1. TiCu2Ga (space group P4/mmm): HSE (remark: doubtful: it relaxed to a cell whose proportions differ from the given one's by over 8%) formation energy per atom -0.13 eV/atom
2. InBiS2 (space group P2/c): PET-OMat-S (machine-learned potential) formation energy per atom -0.39 eV/atom
3. stannite CZGeSe: GGA-PBEsol formation energy per atom -0.34 eV/atom
4. tetragonal Al$_4$P$_2$BiSb (space group P-4m2): GGA-PBEsol formation energy per atom -0.21 eV/atom